{"compound": "monoclinic Ti₈C₃N₂ (110)", "space_group": "C2/m, #12", "method": "r2SCAN", "surface energy per unit area [J/m²]": 2.5}
{"compound": "orthorhombic yttrium orthoaluminate (100)", "space_group": "Pnma, #62", "method": "r2SCAN", "surface energy per unit area [J/m²]": 1.7}
{"compound": "monoclinic TeCl (100)", "space_group": "C2/m, #12", "method": "r2SCAN+rVV10", "surface energy per unit area [J/m²]": 0.2}
{"compound": "tetragonal CaBaTe₄ (112)", "space_group": "I422, #97", "method": "r2SCAN", "surface energy per unit area [J/m²]": 0.3}
{"compound": "elpasolite ScNaRb₂F₆ (210)", "method": "r2SCAN", "surface energy per unit area [J/m²]": 0.5}
{"compound": "orthorhombic IrTiGe (101)", "space_group": "Ima2, #46", "method": "r2SCAN", "surface energy per unit area [J/m²]": 1.5}
{"compound": "(HI)(I2)", "space_group": "P-1", "system": "(010) surface", "method": "r2SCAN+rVV10", "surface energy per unit area [J/m²]": 0.1}
{"compound": "SmCo4Cu", "space_group": "P-6m2", "system": "(10-10) surface", "method": "r2SCAN", "surface energy per unit area [J/m²]": 1.6}